First-principles data

Calculations on ScCu2Si2 (I4/mmm) with r²SCAN yield an elongation of the Wulff shape of 1, an equilibrium morphology flatness of 1.116, an area fraction of the dominant facet family in the Wulff shape of 48 %, a mean surface energy of the equilibrium morphology of 1.49 J m⁻², an energy of formation of a 5 nm nanocrystal of -0.354 eV/atom and a degree of sphericity of the equilibrium crystal habit of 0.94.

With r²SCAN, we obtain for AlMg3Pt2 (Fd-3m) an elongation of the Wulff shape of 1, an equilibrium morphology flatness of 1, an area fraction of the dominant facet family in the Wulff shape of 44 %, a mean surface energy of the equilibrium morphology of 1.29 J m⁻², an energy of formation of a 5 nm nanocrystal of -0.680 eV/atom and a degree of sphericity of the equilibrium crystal habit of 0.96.

Calculations on Sc2Si (Pnma) with r²SCAN yield an elongation of the Wulff shape of 1.1, an equilibrium morphology flatness of 1.016, an area fraction of the dominant facet family in the Wulff shape of 32 %, a mean surface energy of the equilibrium morphology of 1.33 J m⁻², an energy of formation of a 5 nm nanocrystal of -0.448 eV/atom and a degree of sphericity of the equilibrium crystal habit of 0.96.

With r²SCAN, we obtain for Fe2Ge2La (I4/mmm) an elongation of the Wulff shape of 1, an equilibrium morphology flatness of 1.22, an area fraction of the dominant facet family in the Wulff shape of 47 %, a mean surface energy of the equilibrium morphology of 1.16 J m⁻², an energy of formation of a 5 nm nanocrystal of -0.270 eV/atom and a degree of sphericity of the equilibrium crystal habit of 0.94.

With r²SCAN, we obtain for NiRh3Y4 (Pmmm) an elongation of the Wulff shape of 1, an equilibrium morphology flatness of 1.007, a mean surface energy of the equilibrium morphology of 1.33 J m⁻², an energy of formation of a 5 nm nanocrystal of -0.523 eV/atom and a degree of sphericity of the equilibrium crystal habit of 0.95.

Calculations on C2FeN2S2 (C2/m) with r²SCAN+rVV10 yield an elongation of the Wulff shape of 2.71, an equilibrium morphology flatness of 1.61, an area fraction of the dominant facet family in the Wulff shape of 40 %, a mean surface energy of the equilibrium morphology of 0.20 J m⁻², an energy of formation of a 5 nm nanocrystal of 0.142 eV/atom and a degree of sphericity of the equilibrium crystal habit of 0.73.

Calculations on CaMn2Bi2 (P-3m1) with r²SCAN (remark: with most of the surface rearranged) yield an elongation of the Wulff shape of 1.34, an equilibrium morphology flatness of 1, an area fraction of the dominant facet family in the Wulff shape of 99 %, a mean surface energy of the equilibrium morphology of 0.42 J m⁻², an energy of formation of a 5 nm nanocrystal of -0.309 eV/atom and a degree of sphericity of the equilibrium crystal habit of 0.80.